tetragonal Nd2Co2Al (P4/mbm) by r2SCAN → ΔEf -0.09 eV per atom
triclinic CaGe38TcTe8Se32 (P1) by r2SCAN → ΔEf -0.17 eV per atom
monoclinic ordered ZnGa0.5Al0.5AsS (Pm) by r2SCAN → ΔEf -0.74 eV per atom
orthorhombic ordered Ba2.5Sr0.5In2O6 (Cmmm) by HSE06 → ΔEf -2.21 eV per atom
trigonal GaAl5P6 (P31m) by r²SCAN+rVV10 → ΔEf -0.69 eV per atom
cubic NiBe3 (Pm-3m) by r2SCAN → ΔEf -0.26 eV per atom
orthorhombic Er2RhSi3 (Fddd) by r2SCAN → ΔEf -0.98 eV per atom
monoclinic KNaGe2O5 (P2_1/c) by r²SCANh → ΔEf -1.91 eV per atom
Al6C5 (C2/m) by r2SCAN → ΔEf -0.08 eV per atom
Cs4Li3TaAs4 (I-42m) by optB86b-vdW → ΔEf -0.67 eV per atom
orthorhombic WSbAsSe2 (Pca2_1) by HSE06+D3 → ΔEf -0.32 eV per atom
orthorhombic NaBiTiO4 (Pca2_1) by r²SCAN+rVV10 → ΔEf -2.38 eV per atom